{"formula": "Mg2Hf2Sc", "sg": "I4/mmm", "xc": "r²SCAN", "formation energy per atom [eV per atom]": 0.07}
{"formula": "AuIn2", "sg": "Pnma", "case": "-3% biaxial strain in the (001) plane", "xc": "OFR2", "mean density of states in a window of roughly ±0.4 eV centred on EF [states/eV per atom]": 0.363}